Simulation summary

[rev-vdW-DF2] single bismuth adatom on the hydrogen-terminated (111) surface of silicon (one hydrogen atom per top-layer atom) (remark: the same calculation in r2SCAN+rVV10 missed its lab check on barriers; the search for paths was incomplete; it has partly or wholly broken a bond of the surface; assumes that the spin changes freely along the path): Ed (hopping, easiest direction) = 1.104 eV
[RPBE] isolated W adatom on a pseudomorphic Ir monolayer on Cu(111) (remark: not checked against measurements; the adatom is metastable, as it's lower once it enters or rearranges the surface; the adatom is partly embedded, or the surface buckles under it; the added element's arrangement is assumed): Ed (hopping, easiest direction) = 0.524 eV